When Ge5Si in P-62m is calculated with r2SCAN, the cell volume per atom is 22.3 Å³/atom.
We ran r2SCAN on ZrTiV3Ir in R3m and found that its cell volume per atom is 15.7 Å³/atom.
We ran r2SCAN on Zr3VO in Cmcm and found that its cell volume per atom is 17.3 Å³/atom.
We ran PET-OMat-S (machine-learned potential) on PtCo2CuRuAl5 in Cm and found that its cell volume per atom is 14.2 Å³/atom.
We ran PBEsol on BiSbWO6 in Cm and found that its cell volume per atom is 13.5 Å³/atom.
We ran HISS on Pt6Cu2Zn in Fmmm and found that its cell volume per atom is 14.2 Å³/atom.
We ran PET-MAD-S 1.6 (machine-learned potential) on Hf4Ta3C7 in C2/m and found that its cell volume per atom is 11.8 Å³/atom.
We ran SevenNet-0 (machine-learned potential) on EuHBr in P4/nmm and found that its cell volume per atom is 21.2 Å³/atom.